When an Al vacancy near the interface of Al0.5Ga0.5N strained in-plane to the GaN(0001) lattice (d = 4.1 Å from interface 1 into Al0.5Ga0.5N, the Ga face (0001) of GaN against Al0.5Ga0.5N, 4-fold N coordination) is calculated with HSE06 (remark: one site in one model; the defect moves or rebonds away from this site; this method missed its lab check), the isotropic N-14 hyperfine coupling of the atom with the most spin (charge state +2) is 53.4 MHz.